Computed values

Compound  System  Theory  Remark  Br 3d5/2 BE (vs. E_vac of the adsorbate-free surface, one-point calibration to experiment) [eV]
amorphous HfO2 with a surface OH density of 6.7 nm⁻²  Br atom (bonded to Si, and to Hf of the surface) of intact adsorbed SiBr4, coverage 0.84 per nm²  PBEsol ΔSCF on r²SCAN+rVV10 geometries  its lab check passed, but had no case like this; one small patch, and a learned potential made the glass; at best metastable, as a reacted form is lower  73.21
amorphous SiO2 with 4.1 OH per nm²  Br atom (in Br2Sn; bonded to Sn; one of 2 alike) of the adsorbed product of the step O-H* + O-SnBr3* → (O)2SnBr2* + HBr (earlier: SnBr4 binds at O-H and loses Br as HBr), coverage 0.69 per nm²  HSE06 ΔSCF on r²SCAN+rVV10 geometries  its lab check passed, but had no case like this; one small patch, and a learned potential made the glass; the surface is metastable, as it has a lower form; the product may have lower forms  76.30
bare monoclinic ZrO2(-111)  Br atom (in Br3Si; bonded to Si; one of 2 alike) of reacted SiBr4 (split into Br3Si (on O and Zr) and Br (on Zr)), coverage 0.75 per nm²  PBEsol ΔSCF on r²SCAN+rVV10 geometries  its lab check passed, but had no case like this; other products may be lower  75.72